Calculated properties

When Ho-substituted polar orthorhombic HfO2 with Ho on 18.8% of cation sites and 4.69% of the O sites vacant to compensate it (σ = 0, Hf26Ho6O61 SQS (one configuration), monodomain, direction 1 = longest axis, direction 3 = +P defined from the fluorite structure) is calculated with HSE06 (remark: not checked against measurements; the polar phase is strongly distorted), the piezoelectric modulus d33 is -0.4 pm/V, the piezoelectric modulus d31 is 0.9 pm/V, the piezoelectric modulus d32 is -0.5 pm/V, the piezoelectric modulus d15 is 4.0 pm/V, the piezoelectric modulus d24 is 8.1 pm/V and the piezoelectric strain coefficient d33,f of a laterally clamped film, along c is -0.25 pm/V. We ran TASK on interstitial O near the interface of amorphous SiO2 on amorphous InGaZnO4 (model 2) (4.0 Å into the amorphous InGaZnO4 from interface 2, bonded to 2 In + 1 Zn at charge +1, bonded to 2 In + 1 Zn at charge -2) (remark: one site in one model; the glass itself may hold the carrier; the defect moves or rebonds away from this site; not converged with the cell's size; the same calculation in HSE06 missed its lab check) and found that its defect level (0/-2) above EV of a-InGaZnO4 is 0.78 eV. When F on O's site next to interstitial H in HfO2 (Pca21) (charge -1, spin 1/2, on the O site with 3 Hf at a mean 2.10 Å, about C1 symmetry, nucleus: O with 3 Hf at 2.04 to 2.14 Å and 1 H at 2.31 Å, 2.14 Å from the atom with the most spin) is calculated with DD-PBE0 on HSE06 geometries (remark: this charge is never the stable one; the electron may be partly the host's own), the isotropic ¹⁷O hyperfine constant A_iso is -15.0 MHz, the electron–nuclear dipolar coupling constant T for ¹⁷O (A∥ = A_iso + 2T) is -5.59 MHz, the ¹⁷O quadrupole coupling constant is 1.74 MHz and the spin-up minus spin-down electron count in the atom's Voronoi cell is 0.070 electrons. When (CH3)3CNH2* → (CH3)3CNH* + H* on Mo(110) already carrying 5.3 × 10¹⁴ Br adatoms/cm² (periodic surface cell of 1.12 square nanometres) is calculated with harmonic transition-state theory on optB88-vdW//rev-vdW-DF2 (remark: the same calculation in rev-vdW-DF2 missed its lab check on clean surfaces' barriers; the layer rearranges into a higher form than its reference, and a lower one may exist; any barrier to entering the layer is left out; may be too fast, as any rise to the separated fragments isn't counted), the common logarithm of the reaction probability per surface collision from the gas phase at 300 °C, layer blocking not included is -3.9. When a Si dangling bond (backed by three Si, a centre of the Pb family) with added OH near the interface of SiO2 on Si0.75Ge0.25(110) strained to Si (0.8 Å into the Si0.75Ge0.25 from interface 2) is calculated with HISS (remark: one site in one model; the site was built around H, so may be tight; a lower structure may be missing; not checked against measurements), the passivation reaction energy (exothermic negative), exchanging atoms with O2 and H2 gas molecules, Fermi level at mid-gap of Si0.75Ge0.25 is -4.17 eV and the ΔE_pass for H2O → 1/2 H2 passivation (exothermic < 0), EF at midgap of Si0.75Ge0.25 is -1.41 eV. We ran optB88-vdW//rev-vdW-DF2 on adsorbed SiH2I on tetragonal WSi2(112) (Si termination, 12.9 O/nm² preadsorbed) (periodic surface cell of 1.24 square nanometres) (remark: the same calculation in rev-vdW-DF2 missed its lab check on clean surfaces; the surface itself rearranges; an adsorbed state may be short-lived; may include a further rebuilding of the surface) and found that its shift in adsorption energy vs. the clean surface (positive if weaker) is 0.44 eV. When the reaction Ru(C6H6)(chd)* → Ru(chd)* + C6H6* on Al-terminated RuAl(100) precovered with 16.1 H per nm² (1.61 nm² cell, chd: 1,3-cyclohexadiene) is calculated with rev-vdW-DF2 (remark: this method missed its lab check on clean surfaces' barriers; DFT didn't follow the whole path; it binds differently on the clean surface; the clean surface's value is doubtful), the ΔETS relative to the clean surface (gas-phase reference for both) is -1.36 eV. When a Zn atom (bonded to 4 O; 2.63 Å from the defect) at an O vacancy holding two H (charge +2; as one H on metal and a hydroxyl; the missing O was bonded to 3 Ga and 1 Zn; nearest metals Ga at 1.8 Å, Ga at 2.0 Å, Ga at 2.4 Å, Zn at 2.7 Å and Ga at 3.5 Å) in amorphous oxide with a metal composition of In:Ga:Zn = 1:4:1 is calculated with r2SCAN (remark: such values missed their lab check; a learned potential made the glass), the ⁶⁷Zn quadrupolar coupling constant C_Q is -22.8 MHz and the EFG asymmetry parameter η is 0.38. When Ir(acac)3* -> Ir(acac)2* + acac* on Ir(211), acac precoverage 1.1 per nm² (1.82 nm² cell, acac: acetylacetonate) is calculated with harmonic transition-state theory on r²SCAN+rVV10//rev-vdW-DF2 (remark: the same calculation in rev-vdW-DF2 missed its lab check on clean surfaces' barriers; any barrier to entering the layer is left out; DFT didn't follow the whole path; may be too fast, as any rise to the separated fragments isn't counted), the common logarithm of the reaction probability per surface collision from the gas phase at 300 °C, layer blocking not included is 0.0. We ran HSE06 on interstitial iridium in zinc-blende GaAs (most stable geometry for each charge state) and found that its P_min (q = -1, EF at VBM), lowest principal value of the elastic dipole tensor Pij (P > 0 for expansion) is 6.5 eV, its elastic dipole P_mid (intermediate eigenvalue, positive for outward expansion of the crystal), charge -1, EF = VBM is 7.0 eV and its maximum eigenvalue of the elastic dipole tensor Pij for q = -1 and EF = E_VBM (positive = expansive) is 9.4 eV. We ran HSE06 on the nitrogen-carbon pair (N_C–C_Si) in 3C-SiC (3C polytype, charge 0, spin 1/2, about C3v symmetry, nucleus: C with 4 Si at 1.88 to 1.89 Å, 5.12 Å from the atom with the most spin) and found that its carbon-13 contact hyperfine coupling is 9.56 MHz, its axial component b of the carbon-13 hyperfine tensor (A∥ = a + 2b) is 0.12 MHz, its spin-up minus spin-down electron count in the atom's Voronoi cell is 0.002 electrons, its net s-electron spin within the atom's projector augmented-wave sphere is 0.001 electrons and its p-orbital spin population in the atom's PAW sphere is 0.001 electrons. When a Ga atom (bonded to 4 O; 2.37 Å from the defect) at interstitial H (charge -1; as a hydroxyl; nearest metals Ga at 2.4 Å, Zn at 2.4 Å, Zn at 2.8 Å, Zn at 3.0 Å and Zn at 3.1 Å) in gallium zinc oxide (amorphous, 1 Ga per 5 Zn) is calculated with LAK on r²SCAN geometries (remark: such values missed their lab check; a learned potential made the glass; metals trap two of the electrons, and in HSE06 such forms are almost never as stable as charge +1; includes a lasting rearrangement of the glass), the C_Q (e²qQ/h) of ⁷¹Ga is -5.8 MHz.